EAM (force field) gives Ti$_2$PtCuAl$_2$ (space group P$\bar{6}$m2, #187) (-0.8% [1$\bar{1}$00] uniaxial strain) an energy relative to the unstrained structure of 0.222 meV per atom and a uniaxial normal stress (compression negative) of -0.598 GPa. PET-OMat-S (machine-learned potential) predicts that Co5Ni4 (space group I4/mmm) (+0.75% shear strain between [001] and [110]) has an energy relative to the unstrained structure of 0.258 meV per atom and a shearing stress of 1.025 GPa. GFN1-xTB (tight binding) predicts that In3Al2P5 (space group R3m) (-3% biaxial strain in the (11-20) plane, other dimensions held) has an energy relative to the unstrained structure of 23.73 meV per atom and an average in-plane stress (tensile positive) of -5.505 GPa. SevenNet-l3i5 (machine-learned potential) predicts that Mg2Hf2Pt4SbAs3 (space group C2) (-0.8% biaxial strain in the (001) plane) has an energy relative to the unstrained structure of 1.129 meV per atom and an average in-plane stress (tensile positive) of -1.115 GPa. r²SCAN predicts that Nb$_4$O$_5$ (space group P4$_2$/nmc, #137) (+2.4% (100) biaxial strain) (remark: doubtful: two programs disagree under PBEsol) has an energy relative to the unstrained structure of 15.87 meV per atom. PBEsol gives Ba3CaAg4Se2Te2F4 (space group I4mm) (+0.8% biaxial strain in the (001) plane) an energy relative to the unstrained structure of 0.489 meV per atom and an average in-plane stress (tensile positive) of 0.439 GPa. r²SCAN gives NbW5Mo (space group Fmm2) (+2.25% biaxial strain in the (001) plane, other dimensions held) (remark: doubtful) an energy relative to the unstrained structure of 31.89 meV per atom. PET-MAD-S 1.6 (machine-learned potential) gives Hf2CSe (space group P63/mmc) (+2.4% biaxial strain in the (0001) plane, other dimensions held) an energy relative to the unstrained structure of 19.75 meV per atom and an average in-plane stress (tensile positive) of 7.976 GPa. CHGNet 0.3.0 (machine-learned potential) gives In$_4$GaAlN$_6$ (space group P3, #143) (strained +4.5% in shear between [11$\bar{2}$0] and [1$\bar{1}$00]) an energy relative to the unstrained structure of 3.305 meV per atom and a shearing stress of 1.711 GPa. GFN1-xTB (tight binding) predicts that B$_7$N$_3$P$_3$As (space group Imm2, #44) (+2.4% [001] uniaxial strain) has an energy relative to the unstrained structure of 5.958 meV per atom and a uniaxial normal stress (compression negative) of 8.541 GPa. BEEF-vdW gives Cu$_2$HfSSe$_2$ (space group C2/m, #12) (-1.2% [010] uniaxial strain) an energy relative to the unstrained structure of 0.873 meV per atom and a uniaxial normal stress (compression negative) of -1.058 GPa. r²SCAN predicts that La$_4$AgS$_7$ (space group C2/m, #12) (+1.2% (010) biaxial strain) has an energy relative to the unstrained structure of 2.047 meV per atom and an average in-plane stress (tensile positive) of 1.128 GPa. EAM (force field) predicts that γ-MoNi$_3$ (+2.4% biaxial (001) strain at constant perpendicular cell length) (remark: doubtful: it relaxed to a cell whose proportions differ from the given one's by over 8%) has an energy relative to the unstrained structure of 15.50 meV per atom and an average in-plane stress (tensile positive) of 8.023 GPa. GAM predicts that Cu3N (space group Pm-3m) (+1.8% shear strain between [001] and [110]) has an energy relative to the unstrained structure of 0.211 meV per atom and a shearing stress of 0.240 GPa. MEAM (force field) gives Fe$_2$Pt$_7$ (space group P$\bar{3}$1m, #162) (+0.5% [0001] uniaxial strain) an energy relative to the unstrained structure of 0.273 meV per atom and a uniaxial normal stress (compression negative) of 1.208 GPa. PET-MAD-S 1.6 (machine-learned potential) predicts that thallium lead iodide (space group Cmcm, #63) (+3.6% biaxial (001) strain at constant perpendicular cell length) has an energy relative to the unstrained structure of 11.47 meV per atom and an average in-plane stress (tensile positive) of 1.097 GPa. MACE-MPA-0 (machine-learned potential) predicts that silicon pyrophosphate (space group P6$_3$/m, #176) (+2% biaxial (0001) strain at constant perpendicular cell length) has an energy relative to the unstrained structure of 5.025 meV per atom and an average in-plane stress (tensile positive) of 3.352 GPa. SevenNet-l3i5 (machine-learned potential) gives ZrRhAl$_5$ (space group P4/mmm, #123) (-1.6% (100) biaxial strain) an energy relative to the unstrained structure of 5.442 meV per atom and an average in-plane stress (tensile positive) of -3.214 GPa. GFN1-xTB (tight binding) gives HfTi$_4$N$_5$ (space group Immm, #71) (uniaxially strained by +1% along [010], zero transverse strain) an energy relative to the unstrained structure of 1.602 meV per atom and a uniaxial normal stress (compression negative) of 3.651 GPa. PET-OMat-S (machine-learned potential) predicts that TaV2MoO6 (space group R3) (-0.8% biaxial strain in the (0001) plane) (remark: doubtful: it relaxed to a cell whose proportions differ from the given one's by over 8%) has an energy relative to the unstrained structure of 1.195 meV per atom and an average in-plane stress (tensile positive) of -1.969 GPa. MACE-MPA-0 (machine-learned potential) predicts that δ-Al$_3$Ni$_2$ (space group P$\bar{3}$m1, #164) (strained +1.5% in shear between [1$\bar{1}$00] and [11$\bar{2}$0]) has an energy relative to the unstrained structure of 0.782 meV per atom and a shearing stress of 1.206 GPa. Stillinger-Weber (force field) predicts that Cd$_3$Hg$_2$ZnTe$_6$ (space group P3m1, #156) (+1.6% (0001) biaxial strain) has an energy relative to the unstrained structure of 4.165 meV per atom and an average in-plane stress (tensile positive) of 1.251 GPa. r2SCAN+D3(BJ) predicts that C$_6$H$_6$N$_4$O$_2$ (space group P$\bar{1}$, #2) (+1.5% (001) biaxial strain) has an energy relative to the unstrained structure of 0.387 meV per atom and an average in-plane stress (tensile positive) of 0.369 GPa. SevenNet-0 (machine-learned potential) predicts that PtZn$_7$ (space group Fm$\bar{3}$m, #225) (+1% (110) biaxial strain) has an energy relative to the unstrained structure of 0.078 meV per atom and an average in-plane stress (tensile positive) of 0.136 GPa. PBEsol gives Ba$_3$SrNb$_2$O$_9$ (space group P6$_3$/mmc, #194) (+1% (0001) biaxial strain) an energy relative to the unstrained structure of 1.487 meV per atom and an average in-plane stress (tensile positive) of 1.675 GPa. r2SCAN+D3(BJ) predicts that β-InSe (space group P63/mmc) (-2% biaxial strain in the (0001) plane) has an energy relative to the unstrained structure of 6.759 meV per atom and an average in-plane stress (tensile positive) of -1.858 GPa. MEAM (force field) predicts that Fe5Co2Ni (space group R3m) (+3.6% biaxial strain in the (0001) plane) has an energy relative to the unstrained structure of 34.68 meV per atom and an average in-plane stress (tensile positive) of 12.57 GPa. PET-OMAD-S (machine-learned potential) gives ZrCoGe (space group Pnma, #62) (-2% [010] uniaxial strain) an energy relative to the unstrained structure of 2.340 meV per atom and a uniaxial normal stress (compression negative) of -2.461 GPa. PET-MAD-S 1.6 (machine-learned potential) gives Ti$_3$MoC$_3$N (space group R3m, #160) (-2.25% biaxial (10$\bar{1}$0) strain at constant perpendicular cell length) an energy relative to the unstrained structure of 20.91 meV per atom and an average in-plane stress (tensile positive) of -15.54 GPa. rigid-ion Morse (force field) gives Rh2O3(II)-type ferric oxide (space group Pbcn, #60) (+1% [100] uniaxial strain) an energy relative to the unstrained structure of 0.871 meV per atom and a uniaxial normal stress (compression negative) of 2.972 GPa. PBEsol predicts that CdZnSnO4 (space group Pmma) (-2% uniaxial strain along [001]) has an energy relative to the unstrained structure of 1.931 meV per atom and a uniaxial normal stress (compression negative) of -2.234 GPa. PBEsol predicts that Hg$_5$ZnS$_2$Te$_4$ (space group P3m1, #156) (uniaxially strained by +2% along [1$\bar{1}$00], zero transverse strain) has an energy relative to the unstrained structure of 2.414 meV per atom and a uniaxial normal stress (compression negative) of 1.330 GPa.